Simulation summary

| Compound | Case | Functional | Distortion energy of the sheet [eV] |
|---|---|---|---|
| one Au atom on free-standing monolayer 1H-WSe2 with O in place of one Se of the upper face | at the transition state for passing through | r2SCAN+rVV10 | 6.61 |